Q: What does PBEsol ΔSCF on r2SCAN+rVV10 geometries give for a Mo atom (in C6MoO5; bonded to 6 C) of reacted Mo(CO)6 (split into C6MoO5 (on Si and Ti) and O (on Si and Ti)) on clean (001) face of TiSi2 in the C54 structure (coverage 0.64 per nm²) (remark: not checked against measurements; the thin slab distorts; the surface is metastable, as it has a lower form; other products may be lower; less sure for a transition metal in a compound)?
A: The core-level Mo 3d5/2 binding-energy shift (relative to Mo bonded to 6 C in gaseous hexacarbonylmolybdenum, after adding the adsorbate-free surface's work function) is -2.77 eV.

Q: What does PBEsol ΔSCF on r2SCAN+rVV10 geometries give for a Mo atom (bonded to 2 O and 2 Cl, and to O of the surface) of intact adsorbed MoO2Cl2 on OH-terminated MgO(111) with a bridging OH density of 13.1 nm⁻² (coverage 1.09 per nm²) (remark: not checked against measurements; a bond of the surface opens; less sure, as electrons probably drifted into a level that the hole pulls down; less sure for a transition metal in a compound)?
A: The core-level Mo 3d5/2 binding-energy shift (relative to Mo bonded to 2 O and 2 Cl in gaseous MoO2Cl2) is -4.50 eV.

Q: What does r2SCAN ΔSCF on r2SCAN+rVV10 geometries give for a Mo atom (bonded to 5 Cl, and to 3 Rh of the surface) of intact adsorbed MoCl5 on clean Rh(111) (coverage 1.01 per nm²) (remark: not checked against measurements; includes a rearrangement of the slab; about the mean of a spin-split line; less sure for a transition metal in a compound)?
A: The core-level Mo 3d5/2 binding-energy shift (relative to Mo bonded to 6 C in gaseous hexacarbonylmolybdenum, after adding the adsorbate-free surface's work function) is -0.95 eV, the initial-state part of the Mo 3d5/2 shift (relative to Mo bonded to 6 C in gaseous hexacarbonylmolybdenum, after adding the adsorbate-free surface's work function) is 2.16 eV and the final-state (screening) part of the Mo 3d5/2 shift (relative to Mo bonded to 6 C in gaseous hexacarbonylmolybdenum, after adding the adsorbate-free surface's work function) is -3.11 eV.

Q: What does PBEsol ΔSCF on r2SCAN+rVV10 geometries give for a Mo atom (in C5MoO5; bonded to 4 C and O, and to 2 Pd of the surface) of reacted Mo(CO)6 (split into C5MoO5 (on Pd) and CO (on Pd)) on clean Pd(111) (coverage 0.95 per nm²) (remark: not checked against measurements; other products may be lower; less sure for a transition metal in a compound)?
A: The core-level Mo 3d5/2 binding-energy shift (relative to Mo bonded to 6 C in gaseous hexacarbonylmolybdenum, after adding the adsorbate-free surface's work function) is -1.77 eV.

Q: What does r2SCAN ΔSCF on r2SCAN+rVV10 geometries give for a Mo atom (in MoO2; bonded to 2 O, and to 2 Ge of the surface) of the adsorbed product of the step MoO2Cl* → MoO2* + Cl* (earlier: MoO2Cl2 dissociates at its bond to Cl) on adsorbate-free Ge(100) with buckled Ge-Ge dimers in a p(2×2) arrangement (coverage 0.78 per nm²) (remark: not checked against measurements; the product may have lower forms; less sure, as electrons probably drifted into a level that the hole pulls down; less sure for a transition metal in a compound)?
A: The core-level Mo 3d5/2 binding-energy shift (relative to Mo bonded to 2 O and 2 Cl in gaseous MoO2Cl2) is -5.94 eV and the final-state (screening) part of the Mo 3d5/2 shift (relative to Mo bonded to 2 O and 2 Cl in gaseous MoO2Cl2) is -3.26 eV.

Task: estimate the r2SCAN ΔSCF on r2SCAN+rVV10 geometries result for a Mo atom (in C5MoO5; bonded to 4 C and O, and to 2 Pt of the surface) of reacted Mo(CO)6 (split into C5MoO5 (on Pt) and CO (on Pt)) on bare Pt(111) (coverage 0.94 per nm²) (remark: not checked against measurements; other products may be lower; less sure for a transition metal in a compound).
Answer: core-level Mo 3d5/2 binding-energy shift (relative to Mo bonded to 6 C in gaseous hexacarbonylmolybdenum, after adding the adsorbate-free surface's work function) -1.34 eV, initial-state part of the Mo 3d5/2 shift (relative to Mo bonded to 6 C in gaseous hexacarbonylmolybdenum, after adding the adsorbate-free surface's work function) 1.44 eV and final-state (screening) part of the Mo 3d5/2 shift (relative to Mo bonded to 6 C in gaseous hexacarbonylmolybdenum, after adding the adsorbate-free surface's work function) -2.78 eV

Q: What does PBEsol ΔSCF on r2SCAN+rVV10 geometries give for a Mo atom (bonded to 12 C, and to Si of the surface) of intact adsorbed Mo(C6H6)2 on dehydrated a-SiO2 surface carrying free OH groups (1.4 per nm²) alongside strained, exposed Si atoms (coverage 0.69 per nm²) (remark: not checked against measurements; one small patch, and a learned potential made the glass; the surface is metastable, as it has a lower form; less sure for a transition metal in a compound)?
A: The core-level Mo 3d5/2 binding-energy shift (relative to Mo bonded to 12 C in gaseous Mo(C6H6)2) is 1.75 eV.

Task: estimate the PBEsol ΔSCF on r2SCAN+rVV10 geometries result for a Mo atom (in F5Mo; bonded to 5 F, and to O of the surface) of reacted MoF6 (split into F5MoO (with O from the slab, on In) and F (on In)) on hydroxylated bixbyite In2O3(111) surface with 3.4 bridging OH groups per nm² (coverage 0.56 per nm²) (remark: not checked against measurements; other products may be lower; less sure, as electrons probably drifted into a level that the hole pulls down; less sure for a transition metal in a compound).
Answer: core-level Mo 3d5/2 binding-energy shift (relative to Mo bonded to 6 F in gaseous MoF6) -5.52 eV

Q: What does HSE06 ΔSCF on r2SCAN+rVV10 geometries give for a Mo atom (bonded to 5 Cl) of intact adsorbed MoCl5 on adsorbate-free Si(100) with buckled Si-Si dimers in a p(2×2) arrangement (coverage 0.85 per nm²) (remark: not checked against measurements; may be in another magnetic state; at best metastable, as a reacted form is lower; less sure, as electrons probably drifted into a level that the hole pulls down; about the mean of a spin-split line; less sure for a transition metal in a compound)?
A: The core-level Mo 3d5/2 binding-energy shift (relative to Mo bonded to 6 C in gaseous hexacarbonylmolybdenum) is -0.68 eV.